Computed values

When tetragonal AmCr2NaO8 (No. 119) is calculated with r2SCAN shifted to the HSE06 gap, the refractive index in the long-wavelength limit is 2.16, the electronic dielectric constant is 4.67, the 589 nm refractive index is 2.32, the optical birefringence (λ → ∞) is 0.124, the Δn at 589 nm is 0.139 and the absorption threshold for vertical transitions at α = 1 μm⁻¹ is 2.28 eV.

When WSb2O6 (P21) is calculated with r2SCAN shifted to the HSE06 gap, the refractive index in the long-wavelength limit is 2.31, the electronic dielectric constant is 5.32, the 589 nm refractive index is 2.42, the optical birefringence (λ → ∞) is 0.217, the Δn at 589 nm is 0.280 and the absorption threshold for vertical transitions at α = 1 μm⁻¹ is 3.25 eV. In experiments on WSb2O6 (tungstibite, P21212), the refractive index is 2.58 (single crystal, at 589 nm, greatest principal value).